First-principles data

CoGe$_4$Ni$_3$Pd$_4$ (I$\bar{4}$2m, No. 121)
functional: MS-PBEl
remark: doubtful: it includes the strain energy of another functional's geometry
energy of mixing from PdNiGe and PdCoGe in the P4/nmm structure: -11.51 meV/atom